| Compound | Space group | Case | Theory | Remark | Result |
|---|---|---|---|---|---|
| tetragonal LaVO4 | I41/amd | F-on-O substitution | r2SCAN with HSE06 band edges | - | spectral width of the emission at T = 300 K (h⁺ capture, initial q = 0) 0.75 eV |
| B2 PdAl | Pm-3m | (110) surface plane, terminated by PdAl over PdAl | r²SCAN | - | outward relaxation of surface Pd atoms relative to the slab center -0.09 Å; outward relaxation of surface Al atoms relative to the slab center 0.02 Å |
| Ba3MnSb2O9 | C2/c | (110) surface, ending in half a plane of Ba2Mn2 over O | r2SCAN+U | - | μ_loc (topmost Mn atoms) 3.79 μB |
| Hf1 S3 | P21/m | S vacancy, lattice site 2e (0.62, 0.25, 0.83), growth environment where the defect forms most readily | r2SCAN+rVV10 with HSE06 band edges | - | formation energy in the 0 charge state with the Fermi level at the valence band maximum 0.25 eV |
| alpha-VIr | Cmmm | (100) surface plane, terminated by 2 Ir over V | r²SCAN | - | WF 4.8 eV |
| alpha-GaN | - | Ga vacancy adjacent to a B-on-Ga substitution | r²SCAN | B_Ga–v_Ga(+2) can rearrange into a lower defect; the host may rearrange around B_Ga–v_Ga(+2); B_Ga–v_Ga can rearrange into a lower defect | (+1/+2) double donor level above the valence band -0.47 eV |
| 2H-SnS2 | - | P-on-S substitution | r2SCAN+rVV10 with HSE06 band edges | further charges may be stable | number of unpaired electrons per defect of charge +3 0.00; number of unpaired electrons per defect of charge +1 0.00; number of unpaired electrons per defect of charge 0 1; number of unpaired electrons per defect of charge -1 0.00 |
| β-Ga2O3 | C2/m | Mg-on-Ga substitution, Wyckoff 4i, at 0.34 0 0.19 in direct coordinates | DD-RSH-CAM | further charges may be stable | emission FWHM at 300 K for electron capture in charge state 0 0.76 eV |
| hexagonal BaAl2O4 | P63 | (0001) surface, ending in BaO over Ba3O3, from the bulk band edges | HSE | - | E_vac − E_VBM 5.9 eV |
| CdGaPS | R3m | Ga vacancy | HSE | - | (+1/+3) transition level above the valence band 0.66 eV; (+1/+3) transition level below the conduction band 1.46 eV; (−2/+1) transition level above the valence band 1.38 eV; (−2/+1) transition level below the conduction band 0.75 eV; (−3/−2) triple acceptor level above the valence band 1.61 eV; (−3/−2) triple acceptor level below the conduction band 0.52 eV |
| Cd(NH2)I | Pmma | - | r2SCAN+rVV10 | - | E_exf per unit area 17.4 meV Å⁻²; exfoliation energy 53 meV/atom; single-layer ionisation potential 5.81 eV; monolayer electron affinity χ 2.66 eV |
| Bi3 La1 Se6 | P21/m | N-on-Se substitution, Wyckoff position 2e at (0.97, 0.25, 0.11) | HSE | - | (+1/+2) double donor level above the valence band 0.37 eV; (+1/+2) double donor level below the conduction band 1.20 eV; (−1/+1) transition level above the valence band 0.37 eV; (−1/+1) transition level below the conduction band 1.20 eV |
| IrGa2 | Cmcm | neutral Ir vacancy, site 4c at 0 0.15 0.25, Ir-rich | r²SCAN | - | defect formation enthalpy ΔHf 2.2 eV |
| Ag2MgGeS4 | Pmn21 | (010) surface, ending in Ag2S2 over GeS, from the bulk band edges | r²SCAN | - | E_vac − E_VBM 5.8 eV |
| Cs1 Ho1 K2 O8 P2 | P-3m1 | K vacancy | r2SCAN with HSE06 band edges | further charges may be stable; 4f levels left out | (−1/0) acceptor level above the valence band 1.61 eV; (−1/0) acceptor level below the conduction band 5.19 eV |
| Na5 O5 V1 | Pbcm | (111) surface plane, terminated by half a plane of Na4O2 over 2 Na, from the bulk band edges | HSE | - | E_vac − E_VBM 4.1 eV |
| Al7 In1 N8 | Cm | N interstitial | r2SCAN with HSE06 band edges | - | (−1/0) acceptor level above the valence band 2.60 eV; (−1/0) acceptor level below the conduction band 1.93 eV |
| O4 Sn2 Ti1 | P42/mbc | H interstitial, at the chemical potential limit most favorable to the defect | r2SCAN with HSE06 band edges | - | defect formation enthalpy with the Fermi energy at midgap 1.01 eV |
| In2 Mg1 O6 Ti1 | R3 | (11-20) surface plane, terminated by 2 O over O, from the bulk band edges | HSE | - | conduction band minimum below the vacuum level 3.7 eV |
| Cu1 O3 S1 | C2/m | - | r2SCAN+rVV10 | - | E_exf per unit area 17.0 meV Å⁻²; exfoliation energy 37 meV/atom; single-layer ionisation potential 6.53 eV; monolayer electron affinity χ 5.36 eV; single-layer thickness (outermost atoms, center to center) 3.94 Å |
| Se3 Te1 Zn4 | P-43m | N-on-Te substitution, at the chemical potential limit most favorable to the defect | r2SCAN+rVV10 with HSE06 band edges | - | formation energy in the 0 charge state with the Fermi level at the valence band maximum 2.33 eV; formation energy in the -1 charge state with the Fermi level at the valence band maximum 2.43 eV |
| Hf0.024Ge0.976O2 | P42/mnm | chemically disordered alloy | r²SCAN | - | formation energy per atom -1.9 eV atom⁻¹ |
| chalcopyrite CdGeAs2 | - | As vacancy | r2SCAN+rVV10 with HSE06 band edges | further charges may be stable | (−1/0) acceptor level above the valence band 0.04 eV; (−1/0) acceptor level below the conduction band 0.48 eV |
| Cs1 O8 P2 Sb1 | P-3 | Tm-on-Sb substitution, at the chemical potential limit most favorable to the defect | r2SCAN with HSE06 band edges | further charges may be stable | formation energy in the -1 charge state with the Fermi level at the valence band maximum 5.28 eV; formation energy in the -2 charge state with the Fermi level at the valence band maximum 7.87 eV |
| Cs1 F4 Sb1 | Pbam | Sb-on-Cs antisite defect, Wyckoff site 4g, x = 0.09, y = 0.12, z = 0 | r2SCAN with HSE06 band edges | From another starting structure this defect rearranged the whole cell, so a lower form exists, its energies are upper limits, and its levels may be wrong | number of unpaired electrons per defect of charge +3 1; number of unpaired electrons per defect of charge +2 0.00; number of unpaired electrons per defect of charge 0 0.00; number of unpaired electrons per defect of charge -1 1; number of unpaired electrons per defect of charge -4 0.00 |
| cubic Sc2O3 | Ia-3 | Sc vacancy adjacent to a Si-on-Sc substitution | HSE | - | metastable (−1/0) acceptor level above the valence band 2.04 eV; metastable (−1/0) acceptor level below the conduction band 3.65 eV; metastable (−2/−1) double acceptor level above the valence band 1.47 eV; metastable (−2/−1) double acceptor level below the conduction band 4.23 eV; metastable (−4/−3) transition level above the valence band 5.54 eV; metastable (−4/−3) transition level below the conduction band 0.16 eV |
| Ag1 Mg1 Y1 | P-62m | (0001) surface plane, terminated by Mg3Ag2 over Y3Ag and, on the other side, terminated by Y3Ag over Mg3Ag2 | r²SCAN | - | surface energy γ̄ (mean of top and bottom surfaces) 1.07 J m⁻²; tensile surface stress averaged over both faces and all in-plane directions 0.9 N/m |
| wurtzite AlN | - | Si-on-Al substitution adjacent to a Ge-on-Al substitution | HSE | - | pair binding energy (Ge_Al• + Si_Al• ⇌ (Ge_Al-Si_Al)••, energy cost of separating the pair) -0.58 eV; pair binding energy (Ge_Al′ + Si_Al• ⇌ (Ge_Al-Si_Al)×, energy cost of separating the pair) 0.80 eV; pair binding energy (Ge_Al′ + Si_Al′ ⇌ (Ge_Al-Si_Al)′′, energy cost of separating the pair) 1.13 eV |
| Al1 Hf1 Ni1 | P-62m | (10-10) surface plane, terminated by Hf over Ni | r²SCAN | - | mean tensile surface stress (τ11 + τ22)/2 2.2 N/m |
| Al2 Ge1 N4 Zn1 | I-42m | Ge-on-Al antisite defect, reservoirs: phases into which the host would decompose | r2SCAN with HSE06 band edges | - | formation energy in the +1 charge state with the Fermi level at the valence band maximum -2.00 eV; formation energy in the 0 charge state with the Fermi level at the valence band maximum 2.18 eV |
| Pb5Zr2Ti3O15 | Pmm2 | (100) surface, ending in Pb5O5 over Zr2Ti3O10, from the bulk band edges | HSE | - | E_vac − E_VBM 5.3 eV |
| Ge1 Na3 Te3 | P21/c | (010) surface plane, terminated by Na over Te | r2SCAN+rVV10 | - | surface energy γ 0.3 J m⁻² |